We ran our DFT code (r²SCAN) on ZnTe, doped with 10^17 cm⁻³ P, grown at 900 °C with anion share 0.4 (remark: in holes, at the solubility limit) and found that its common logarithm of the doping limit per cubic centimetre is 20.14.
When alpha-TiAu is calculated with r²SCAN, the calculated density is 12.08 g/cc, the E_compound − E_competing phases is 6 meV per atom, the energy of cohesion is 4.52 eV per atom and the DOS at the Fermi level is 0.51 per eV per atom.
When Cs2TiF6 (P-3m1) is calculated with r²SCAN, the calculated smallest valence-to-conduction band separation at the same k-point is 5.56 eV.
When AlAsO4 (Cmcm) is calculated with NEVPT2, the Cr³⁺ ⁴T2 band energy is 1.95 eV and the ⁴A2→⁴T1(F) transition energy of Cr³⁺ is 3.09 eV.
When HfO2: monoclinic HfO2 with 2 C and 2 F added, and 2 O removed, structure cd0741 is calculated with our DFT code (PBEsol), the ΔE vs. initial structure is -1.07 eV.
When B2 TiRu (Pm-3m) is calculated with r²SCAN, the calculated density is 8.58 g/cc, the E_compound − E_competing phases is -287 meV per atom, the energy of cohesion is 6.32 eV per atom and the DOS at the Fermi level is 0.23 per eV per atom.
When TlAl4As3S2 (P-4m2) is calculated with r²SCAN+rVV10, the calculated E_gap is 1.46 eV.
When the (101) face of ZrRhGe (Pnma) is calculated with r²SCAN+rVV10, the E_surf is 2.11 J/m2.
We ran r²SCAN on the (10-10) face of ThRuAl (P-62m) and found that its E_surf is 1.50 J/m2.
When K3ScBr6 (P2_1/c) is calculated with HSE06, the cell volume per atom is 35.3 Å^3/atom.
When Be-doped GaSb (10^16.5 cm⁻³) grown at 700 °C with an anion share of 1 is calculated with VASP (PBEsol with hybrid band edges), the log10 p (cm^-3) is 18.00, the log10 of the solid solubility limit in atoms/cm³ is 20.13 and the supersaturation of the dopant is -1.12 eV.
When the (110) face of Sr3Ir4Sn4 (I-43m) is calculated with r²SCAN+rVV10, the work function φ is 2.68 eV.
When aluminum-doped 4H-SiC with a doping concentration of 10^20.1 cm⁻³, annealed at 1200 °C after growth at 2200 °C, an anion share of 1 and a hydrogen pressure of 10^−1 bar is calculated with HSE06 defect energies in mass action (remark: hydrogen from H2 or its compound with the anion, whichever gives it the lower chemical potential), the log10 p (cm^-3) is 19.06, the log10 of the solid solubility limit in atoms/cm³ is 20.30 and the supersaturation of the dopant is -0.189 eV.
We ran VASP (PBEsol with hybrid band edges) on a solid solution of 36 mol% MgTe in ZnTe, P-doped at a level of 10^18.5 cm⁻³, grown under hydrogen (10^−1 bar, 830 °C, anion share 0.67) and thermally annealed at 450 °C and found that its log10 p (cm^-3) is 17.35 and its supersaturation of the dopant is 0.178 eV.
When Nb6VS8 (P2/m) is calculated with r²SCAN, the cell volume per atom is 16.4 Å^3/atom.
We ran PBE on Ti Σ7(21-30) GB + Ca + Cl and found that its grain boundary energy (GBE) is -0.382 J/m2, its grain-boundary segregation energy E_seg is -1.15 eV per solute and its segregation energy of the least favorably bound solute is -1.03 eV.
When an interstitial H atom in Sr2BiF (P2_1/c) is calculated with r²SCAN, against HSE06's band edges, the donor energy level below the bottom of the conduction band is 0.74 eV, the acceptor ionization energy is 0.53 eV and the deepest defect transition level, from the nearer of the VBM and CBM is 0.53 eV.
We ran PBE on CaYNi4 (F-43m) and found that its cell volume per atom is 15.4 Å^3/atom.
When silicon with an initial As concentration of 4×10²⁰ cm⁻³ in the top 60 nm and 5×10¹⁸ cm⁻³ background B, after 5 s of diffusion at 1150 °C and 3 times the interstitial level is calculated with VASP (r²SCAN) with the Fermi model, the amount of drive-in is 68.6 nm, the sheet resistance is 84.7 Ω/sq, the doping profile steepness at the junction is 10.9 nm/decade and the active surface doping concentration is 16.5 10¹⁹ cm⁻³.
We ran r²SCAN on RbCdAs (P6_3/mmc) and found that its calculated density is 4.68 g/cc, its E_compound − E_competing phases is 13 meV per atom and its energy of cohesion is 2.09 eV per atom.
When ThRhSb (F-43m) is calculated with r²SCAN+rVV10, the cell volume per atom is 24.8 Å^3/atom.
We ran r²SCAN on Pb2ScNbO6 (R3) and found that its calculated density is 7.90 g/cc, its E_compound − E_competing phases is 13 meV per atom and its energy of cohesion is 5.82 eV per atom.
When the (10-11) face of MgF2 (P-31m) is calculated with r²SCAN, the E_surf is 0.72 J/m2.
When CdP2O6 (C2/c) is calculated with r²SCAN+rVV10, the enthalpy of formation is -2.15 eV per atom.